First-principles data

- Lu5BiPtSn5O21 [P-3m1]: r2SCAN net magnetization 0.0 μ_B/atom
- DySi3O [P2_1/m, No. 11]: r2SCAN+rVV10 (remark: 4f moments left out) net magnetization 0.0 μ_B/atom